Simulation summary

## gas-phase reaction NiCl2 + H2 → NiHCl + HCl
CCSD(T)//ωB97M-V results
remark: not checked against measurements; the saddle lies below the separated products; the program warned about an electronic state; a large T1 diagnostic; oxidative addition wasn't searched
activation enthalpy at 298 K (one step, from separated reactants): 103.6 kJ/mol

## free-standing SnO$_{2}$(100) thin film (rutile, P42/mnm, 4 cation layers), without adsorbed species
PBEsol on r2SCAN+rVV10 geometries results
remark: not checked against measurements
surface energy (mean of both faces): 1.27 J/m2
energy relative to the bulk rutile (P42/mnm) phase: 602.1 meV per cation
magnitude of the difference between its faces' vacuum levels: 0.00 eV